DFT results

HfSe2, Cl substituting for Se in a sheet, 1 in 32 / hybrid DFT (HSE06) (remark: doubtful: the k-mesh, or the interpolation on it, may be too coarse) / E_vac − EF 4.87 eV
MoP2 in Cmc2_1, (100) surface, film 7.8 angstroms in thickness / DFT (LDA) / E_vac − EF 4.40 eV